Calculated properties

Compound	Theory	Remark	Energy of dissociation at 0 K [eV]
gas-phase Br-loss channel [HfCl2Br2]⁺ → [HfCl2Br]⁺ + Br	ωB97M-V//ωB97X-D3(BJ)	not checked against measurements	1.62
loss of NH2⁺ from gaseous InF2(NH2)⁺ to leave neutral InF2	ωB97M-V//ωB97X-D3(BJ)	not checked against measurements	4.21